Computed values

Within HSE06, W_In near the a-Al2O3/a-In3GaZn2O8 interface (6.5 Å into the a-In3GaZn2O8 from interface 1) (remark: one site in one model; shallow levels aren't counted) is found to have an only stable charge state within the gap of amorphous In3GaZn2O8 of 3 e.